Ce2Ir3PdSi4 (#115) was studied in PET-OMat-S (machine-learned potential), where its volume per atom equals 17.4 Å³ per atom.

CsSnBiBr6 (#163) was studied in PET-OMAD-S+D3(BJ) (machine-learned potential) (remark: doubtful: it relaxed to a cell whose proportions differ from the given one's by over 8%), where its maximum zone-centre phonon frequency ω_max of the modelled cell equals 182.9 1/cm and its configurational energy (P312 ordering taken as zero) equals -0.410 meV atom⁻¹.